First-principles data

Compound; Space group; System; Method; Remark; Result
Sn(NMe2)4 adsorbed on Si(111), with one CH3 on each top Si atom; -; molecularly adsorbed at 0.87 per nm²; RPBE-D3//r²SCAN+rVV10; not checked against measurements; adsorption energy (negative if bound) -0.51 eV
amorphous TiSi2O6; -; one H2 molecule, at one cell's bottleneck, in a ring of 3 Ti, 4 Si and 7 O atoms, centred 2.22 Å from the nearest atom of the undisturbed glass, closest contact H to O 2.05 Å; r²SCAN+rVV10; a learned potential made the glass; "length of the hop over the barrier 3.3 Å; largest net move of an atom of the glass in the hop over the barrier 0.2 Å; barrier of that single hop from its shallower side (at coarser settings) 0.20 eV; barrier of that single hop from its deeper side (at coarser settings) 0.22 eV"
MoCl₅* → MoCl₄* + Cl* on Mo(110) precovered with 8.0 Cl/nm²; -; in-plane cell area 1.12 nm²; r²SCAN+rVV10//rev-vdW-DF2; "the same calculation in rev-vdW-DF2 missed its lab check on clean surfaces' barriers; the barrier may be too high, as the path starts above the reactants' lowest state; the layer rearranges into a higher form than its reference, and a lower one may exist; the barrier may be too low, as DFT didn't follow the whole path; the clean surface's value is doubtful; it binds differently on the clean surface"; energy of the transition state less that on the clean surface, both relative to the gas 5.75 eV
the second intermediate in the aqueous cleavage of the Al-O bond of Al(OH)2(H2O)-OSi(OH)3 (a cluster model of a silicate of Al) by acetic acid; -; "3 further explicit waters, etchant at 1 mol/L, a path on which the metal first binds the new group; at this point: with the bond whole and a new group other than water on the metal"; ωB97M-V/SMD//B3LYP-D4; -; "Al-O Wiberg bond order (bond to the leaving group) 0.33; intrinsic atomic orbital charge on the central Al 1.50 e; intrinsic atomic orbital charge on the leaving O -0.88 e"
amorphous mixed oxide of indium, gallium and zinc in the atomic proportions 5:1:3; -; 24 Zn atoms, undefected host, quenched structure no. 2; LAK on r²SCAN geometries; "such values missed their lab check; a learned potential made the glass"; "mean size of the quadrupole coupling C_Q of ⁶⁷Zn (over all) 21.6 MHz; mean size of the quadrupole coupling C_Q of ⁶⁷Zn (over the 17 bonded to 4 O) 24.3 MHz; mean size of the quadrupole coupling C_Q of ⁶⁷Zn (over the 7 bonded to 5 O) 15.2 MHz"
hydrolysis of the Si–N bond in the silicon nitride cluster model Si(NH₂)₃-NH₂ by water in aqueous solution; -; extra explicit H2O: 3, medium: pure water, mechanism: associative; ωB97M-V/SMD//B3LYP-D4; "this method missed its lab check; ωB97M-V's Si-N barriers are far below those from measured etch rates"; "Gibbs energy barrier at 25 °C (largest rise from the reactants or any minimum reached first) 74.8 kJ/mol; log10 of the Eyring rate per bond in s⁻¹ (25 °C, in pure water) -0.3"
polar orthorhombic (Pca21) HfO2 with Ca on 6.25% of the cation sites and compensating vacancies on 3.12% of the O sites; -; (111) film at +2% biaxial strain, one quasi-random Hf30Ca2O62 cell, single domain, axis 1 the long one and 3 along the polarization as counted from fluorite; r²SCAN+rVV10; not checked against measurements; "elastic constant C11 290 GPa; elastic constant C22 366 GPa; elastic constant C33 374 GPa; elastic constant C23 116 GPa; elastic constant C13 86 GPa; elastic constant C12 113 GPa"
substrate-free ZrO₂ film with a thickness of 6 cation layers, cut parallel to the (100) plane of the polar Pca21 crystal; -; polar along c, each face carrying 1 NH₃ per 26 Å² surface cell; r²SCAN+rVV10; not checked against measurements; "surface energy (mean of both faces, relative to the crystal and free NH3 at 0 K) 1.0 J/m²; energy relative to the bulk monoclinic (P21/c) phase and free NH3 at 0 K 296.5 meV per cation; energy of the crystal that it was cut from relative to the bulk monoclinic (P21/c) phase 34.8 meV per cation; energy change from the bare film (per NH3 taken up, negative if favorable) -1.267 eV"
Pt5 cluster on Cu(100); -; most stable structure located, not reacted with the substrate; RPBE; "the same calculation in r2SCAN+rVV10 missed its lab check; a larger cell may hold a lower, longer shape"; "binding energy per atom against isolated adatoms (positive if bound) 0.26 eV; energy to detach one atom as an isolated adatom 0.56 eV; energy per atom relative to the bulk metal 0.18 eV; binding energy per atom against free atoms (positive if bound) 4.65 eV; energy to split into adsorbed clusters of 3 and 2 atoms 0.48 eV"
non-crystalline Al₂SiO₅; -; reaction Si-O + H2O → Si-OH + H-O of one molecule with one Si-O bond, for cleavage of an individual 1.57 Å Si–O bond chosen for a low-lying transition state, target Si bearing 4 O, departing O shared by 1 Si and 1 Al, bridging angle 147°; PBE0-D3(BJ) on r²SCAN+rVV10 geometries; "barely checked against measurements; a learned potential made the glass; other bonds change too; probably about 0.2 eV too low, to judge by coupled cluster on molecules; the search is unsure in glasses with a metal; the attacked bond doesn't fully break"; transition-state energy (relative to the free gas and the empty glass) -0.19 eV
orthorhombic BaNi₂P₄; -; relaxed using the r2SCAN functional, a the shortest axis and c the longest; r²SCAN; -; "product ρλ of resistivity and mean free path (constant mean free path, along a) 28.7 ×10⁻¹⁶ Ω m²; product ρλ of resistivity and mean free path (constant mean free path, along b) 17.1 ×10⁻¹⁶ Ω m²; product ρλ of resistivity and mean free path (constant mean free path, along c) 26.1 ×10⁻¹⁶ Ω m²; product ρλ of resistivity and mean free path (constant mean free path, from the conductivity's mean over directions) 22.8 ×10⁻¹⁶ Ω m²"
tetragonal moly disilicide (MoSi₂); I4/mmm; freestanding 1.36-nm-thick (110)-oriented thin film, 6 ML thick; PBEsol on rescaled r²SCAN geometries; this method missed its lab check on elements' work functions; work function 4.23 eV
Zr5Pb3Te; P63/mcm; r2SCAN structure; r²SCAN; -; "ballistic conductance per area (across the (0001) plane) 0.210 ×10¹⁵ S/m²; ballistic conductance per area (across the (10-10) plane) 0.144 ×10¹⁵ S/m²; ballistic conductance per area (across the (11-20) plane) 0.146 ×10¹⁵ S/m²; ballistic conductance per area (across the (10-11) plane) 0.191 ×10¹⁵ S/m²"
fluorinated bixbyite Y2O3(111), with 3.1 bridging F per nm²; -; "surface Y atom (bonded to 3 O and 3 F; 1.3 Å below the surface's top heavy atom)"; PBEsol ΔSCF on r²SCAN+rVV10 geometries; "its lab check passed, but had no case like this; its calibration, in a metal, may not carry over; less sure for a transition metal in a compound"; core-level Y 3d5/2 binding energy (from the vacuum level, calibrated to one measured line) 161.86 eV
gas-phase reaction TeHPh → TeH + Ph; -; -; PBE0-D3(BJ); -; "Te-C distance to the leaving ligand in the reactant 2.116 Å; total Wiberg-Mayer bond order to the leaving ligand 0.97; relaxed force constant of the bond that breaks 242 N/m; Bader charge on the leaving ligand in the reactant -0.24 e; electronic dissociation energy to unrelaxed fragments 299 kJ/mol"
amorphous SiO₂ after drying, with 1.4 free OH/nm² and exposed, strained Si centers; -; "C atom (bonded to H, C and N; one of 2 alike) of intact adsorbed imidazole, at a coverage of 0.69/nm²"; r²SCAN ΔSCF on r²SCAN+rVV10 geometries; "its lab check passed, but had no case like this; one small patch, and a learned potential made the glass; the surface is metastable, as it has a lower form"; core-level C 1s binding energy (from the vacuum level of the adsorbate-free surface, calibrated to one measured line) 292.65 eV
gas-phase reaction CH3CH(CH3)NHCCH → CH3CHCH3 + CHCNH; -; -; a collision-limit estimate on ωB97M-V//PBE0-D3(BJ) with Lindemann falloff; not checked against measurements; log10 of an upper bound on the rate constant in s⁻¹ (300 °C, in 100 Pa of N2) -6.0
β-Si₃N₄(0001) surface with 6.0 NH₂ and 6.0 NH groups per nm²; -; "surface N atom (bonded to H and Si, and to B of the adsorbate; donating an H bond to N; level with the adsorbate-free surface's top heavy atom) beside the adsorbed product of the step N-BCl2* + NH3 → N-BCl(NH2)* + HCl (earlier: BCl3 binds at N-H and loses Cl as HCl), at a coverage of 0.67/nm²"; PBEsol ΔSCF on r²SCAN+rVV10 geometries; "its lab check passed, but had no case like this; the product may have lower forms"; "core-level N 1s binding energy (from the vacuum level of the adsorbate-free surface, calibrated to one measured line) 401.56 eV; core-level N 1s binding-energy shift (relative to the substrate's own line) 1.01 eV"
isolated neutral F–La atom pair; -; lowest electronic state found, head-on collision, vs. center-of-mass energy; scalar-relativistic LDA; not checked against measurements; distance of closest approach (at 1000 eV) 0.4899 Å
SiH₂Cl₂ adsorbed on Si-terminated MnP-type RhSi(011) (axes b < a < c); -; -; rev-vdW-DF2; "this method missed its lab check; some starts fell apart, so it may be short-lived"; "adsorption energy (negative if bound) -0.47 eV; formation energy (against HCl(g), SiH4(g) and H2(g)) -2.06 eV"
the gas-phase protolysis Zn(C2H5)2 + (CH3)2NNH2 → Zn(CH3N(CH3)NH)(C2H5) + C2H6; -; -; ωB97X-D3(BJ); -; "Zn-C distance (reacting bond in the first reactant) 1.96 Å; Zn-C Mayer bond order (reacting bond in the first reactant) 0.97; Hirshfeld charge on the Zn in the first reactant 0.48 e; H-N distance (reacting bond in the second reactant) 1.01 Å; H-N Mayer bond order (reacting bond in the second reactant) 0.99"
cleavage of the B–O bond of [B(OH)₃-OSiH₃]⁻ (a cluster model for borosilicate glass) by HF₂⁻ in water; -; explicit solvation by 3 extra waters, 1 molar etchant, dissociative channel; ωB97M-V/SMD//B3LYP-D4; "this method missed its lab check; the change with temperature is unreliable; continuum solvation is poor at so high a charge"; "Gibbs energy barrier at 80 °C (largest rise from the reactants or any minimum reached first) 52.5 kJ/mol; log10 of the Eyring rate per bond in s⁻¹ (80 °C, 1 mol/L of etchant) 5.1"
the gas-phase dissociation InF3(NCMe)⁻ (in loosely held pieces) → InF3⁻ + MeCN; -; NCMe: acetonitrile; ωB97M-V//ωB97X-D3(BJ); not checked against measurements; dissociation energy at 0 K 0.61 eV
bare TiN(100); -; full inhibitor layer of pentanenitrile (bound by BuCN → C5H8N* + ½ H2), 1.78 nm² cell, 2.8 molecules per nm²; optB88-vdW//r²SCAN+rVV10; r2SCAN+rVV10 missed its lab check on layers' densities and losses; "mean reaction energy per molecule -1.22 eV; reaction energy of putting back the most weakly held molecule -1.26 eV"
gas-phase dissociative electron attachment e⁻ + MoCpF → MoF⁻ + Cp; -; -; r²SCAN-D4//ωB97X-D3(BJ); "not checked against measurements; a ground state's spin is unsure"; thermochemical threshold energy at 0 K 3.13 eV
melt-quenched amorphous InGaZnO₄ (quench rate 3 K/ps); -; O atom (bonded to 2 In and 2 Zn at 1.86 to 2.22 Å), undefected host, quenched structure no. 2; HSE06 on r²SCAN geometries; "such values missed their lab check; a learned potential made the glass"; quadrupole coupling C_Q of ¹⁷O -2.49 MHz
cubic tantalum(IV) carbide (TaC); Fm3̄m; Cu impurity, element-rich limits at μi = μi(pure element) or where a vacancy formation energy reaches zero, other compounds neglected; r²SCAN; not checked against measurements; "equilibrium activation energy of diffusion as an interstitial, from its most stable site (Ta-rich) 5.95 eV; equilibrium activation energy of diffusion as an interstitial, from its most stable site (C-rich) 6.27 eV"
α-gallium sesquioxide; -; substitutional Pt impurity at the Ga site, under the most favourable growth conditions for the dopant, Δμ_Pt = 0 eV and Δμ_Ga = -3.53 eV relative to the elemental phases; r²SCAN with HSE06 band edges; not checked against measurements; "formation energy with Fermi level at valence band top (charge +2) -2.68 eV; formation energy with Fermi level at valence band top (charge +1) -1.92 eV; formation energy with Fermi level at valence band top (charge -1) 6.72 eV; formation energy with Fermi level in mid gap 0.40 eV"
clean Ru(0001) vs. amorphous SiO₂ with 4.1 OH/nm²; -; "initial uptake of bis(ethylcyclopentadienyl)ruthenium after the inhibitor benzotriazole (100 Pa; a layer with a one-molecule gap in each cell wherever it stays), precursor supplied at 10 Pa"; transition-state theory on rev-vdW-DF2//r²SCAN+rVV10 (no better than guessing on published processes); "this method missed its lab check on sticking probabilities; first steps on ideal surfaces, not a film's selectivity; one patch of a glass that a learned potential made; the limits are for a further step that takes 1 s or no time; the slab has a lower form; this approach missed its lab check on selectivity; uptake on Ru(0001) may be too high; uptake on SiO2 may be too low"; "lower limit of log10 of the uptake rate on Ru(0001) over that on SiO2 (150 °C) 14.2; upper limit of log10 of the uptake rate on Ru(0001) over that on SiO2 (150 °C) 20.2"
amorphous mixed oxide of indium, gallium and zinc in the atomic proportions 1:3:6; -; Ga atom (bonded to 4 O at 1.80 to 1.98 Å), undefected host, quenched structure no. 2; HSE06 on r²SCAN geometries; "such values missed their lab check; a learned potential made the glass"; quadrupole coupling C_Q of ⁷¹Ga 31.6 MHz
aqueous-phase [Ga(C₃H₄N₂)₂(H₂O)₄]3+; -; "octahedral, singlet, ligand bound by 2 ring N, protonated at ring N ×2; ligand, in any protonation state: pyrazole"; B3LYP-D4/C-PCM with no outer waters; -; "bond length from Ga to the ligand's ring N 2.001 Å; shortest bond length from Ga to water 2.016 Å; longest bond length from Ga to water 2.044 Å"
gaseous Cl2; -; name: chlorine; binary-encounter-Bethe (BEB) theory on Hartree-Fock orbitals with an ωB97M-V threshold; not checked against measurements; "total electron-impact ionization cross section at 100 eV 6.11 Å²; total electron-impact ionization cross section at 200 eV 4.73 Å²; total electron-impact ionization cross section at 500 eV 2.71 Å²; total electron-impact ionization cross section at 1000 eV 1.63 Å²"